Simulation summary

crystal, space group, system, functional, remark, result
ordered Ba0.5Ca0.5Si2, "C2221, no. 20", biaxially strained by +0.75% in the (010) plane, SevenNet-0 (machine-learned potential), -, ΔE vs. the undeformed cell 0.605 meV atom⁻¹; mean in-plane stress σ∥ (positive = tensile) 0.534 GPa
RuTe2, Pa-3, +1% biaxial strain in the (001) plane, PBE, -, ΔE vs. the undeformed cell 3.747 meV atom⁻¹; mean in-plane stress σ∥ (positive = tensile) 2.613 GPa
ordered In0.5Ga0.5P0.75As0.25, "R3m, no. 160", [0001] axis strained uniaxially by +1.5%, PBEsol, -, ΔE vs. the undeformed cell 1.976 meV atom⁻¹; uniaxial normal stress (compression negative) 1.877 GPa
CoNi3Ge2Si2, "Pm, no. 6", biaxially strained by +0.8% in the (010) plane, PET-OMat-S (machine-learned potential), -, ΔE vs. the undeformed cell 0.515 meV atom⁻¹; mean in-plane stress σ∥ (positive = tensile) 0.842 GPa
ordered ZrW0.5Mo0.5N2, "Cm, no. 8", biaxially strained by -0.5% in the (001) plane, PET-OMAD-S (machine-learned potential), -, ΔE vs. the undeformed cell 1.010 meV atom⁻¹; mean in-plane stress σ∥ (positive = tensile) -2.929 GPa
β-carborundum, -, "+1% (111) biaxial strain, out-of-plane dimension fixed", Tersoff (force field), -, ΔE vs. the undeformed cell 3.808 meV atom⁻¹; mean in-plane stress σ∥ (positive = tensile) 5.920 GPa
titanium orthosilicate, "Cmmm, no. 65", biaxially strained by +1.5% in the (001) plane, PET-MAD-S 1.6 (machine-learned potential), -, ΔE vs. the undeformed cell 5.515 meV atom⁻¹; mean in-plane stress σ∥ (positive = tensile) 6.229 GPa
ordered Mg0.5Zn0.5O, "P3m1, no. 156", biaxially strained by +2.4% in the (0001) plane, PBE, -, ΔE vs. the undeformed cell 7.967 meV atom⁻¹; mean in-plane stress σ∥ (positive = tensile) 4.230 GPa
Pt3Cd3SnSb, "Pm, no. 6", biaxially strained by +2% in the (100) plane, PBE, -, ΔE vs. the undeformed cell 4.415 meV atom⁻¹; mean in-plane stress σ∥ (positive = tensile) 1.775 GPa
ordered Zr0.75Ti0.25O2, "C222, no. 21", "-2.25% (100) biaxial strain, out-of-plane dimension fixed", MACE-MPA-0 (machine-learned potential), -, ΔE vs. the undeformed cell 15.82 meV atom⁻¹; mean in-plane stress σ∥ (positive = tensile) -8.343 GPa
In2SSe2, P-3m1, +1% biaxial strain in the (0001) plane, r2SCAN+D3(BJ), -, ΔE vs. the undeformed cell 1.942 meV atom⁻¹; mean in-plane stress σ∥ (positive = tensile) 1.237 GPa
VReSe2S2, -, "2D sheet, +0.5% in-plane uniaxial strain perpendicular to the shortest lattice vector", PET-OMAD-S+D3(BJ) (machine-learned potential), -, ΔE vs. the undeformed cell 0.288 meV atom⁻¹; uniaxial stress (tension positive) 0.577 N/m
In5Ga2PAs6, "R3m, no. 160", biaxially strained by +1.5% in the (0001) plane, GFN1-xTB (tight binding), -, ΔE vs. the undeformed cell 3.270 meV atom⁻¹; mean in-plane stress σ∥ (positive = tensile) 1.319 GPa
ordered Cd0.5Hg0.5S, "R3m, no. 160", biaxially strained by -1.2% in the (0001) plane, PET-OMAD-S (machine-learned potential), -, ΔE vs. the undeformed cell 2.210 meV atom⁻¹; mean in-plane stress σ∥ (positive = tensile) -1.157 GPa
Mg2SnGeO6, R3, +1.6% uniaxial strain along [1-100], MACE-MPA-0 (machine-learned potential), -, ΔE vs. the undeformed cell 1.991 meV atom⁻¹; uniaxial normal stress (compression negative) 3.650 GPa
HfWO5, "Pmn21, no. 31", biaxially strained by +2% in the (010) plane, PET-OMat-S (machine-learned potential), doubtful, ΔE vs. the undeformed cell 12.31 meV atom⁻¹; mean in-plane stress σ∥ (positive = tensile) 6.599 GPa
ringwoodite (dimagnesium silicate), -, [110] axis strained uniaxially by -2.4%, PBEsol, -, ΔE vs. the undeformed cell 5.521 meV atom⁻¹; uniaxial normal stress (compression negative) -7.656 GPa
ordered Cd0.5Zn0.5S0.2Te0.8, "Cm, no. 8", biaxially strained by -1% in the (100) plane, MACE-MPA-0 (machine-learned potential), -, ΔE vs. the undeformed cell 1.563 meV atom⁻¹; mean in-plane stress σ∥ (positive = tensile) -0.813 GPa
Pb3S2Se, "Immm, no. 71", [100] axis strained uniaxially by +0.75%, optB88-vdW, -, ΔE vs. the undeformed cell 0.306 meV atom⁻¹; uniaxial normal stress (compression negative) 0.452 GPa
ordered Sn0.5Ge0.5O2, "Cmmm, no. 65", biaxially strained by +3% in the (010) plane, PBE, -, ΔE vs. the undeformed cell 31.09 meV atom⁻¹; mean in-plane stress σ∥ (positive = tensile) 14.04 GPa
HfSiC2, "P63mc, no. 186", [11-20] axis strained uniaxially by +3%, PBEsol, -, ΔE vs. the undeformed cell 7.359 meV atom⁻¹; uniaxial normal stress (compression negative) 5.907 GPa
WMoO4, Cmmm, -0.75% uniaxial strain along [010], RPBE, doubtful: it includes the strain energy of another functional's geometry, ΔE vs. the undeformed cell 3.431 meV atom⁻¹
Ge2N2O, "Cmc21, no. 36", biaxially strained by -1.6% in the (001) plane, PBEsol, -, ΔE vs. the undeformed cell 4.630 meV atom⁻¹; mean in-plane stress σ∥ (positive = tensile) -3.067 GPa
CsSnI2Br, "P4/mmm, no. 123", "+2.4% (001) biaxial strain, out-of-plane dimension fixed", revPBE, doubtful, ΔE vs. the undeformed cell 6.491 meV atom⁻¹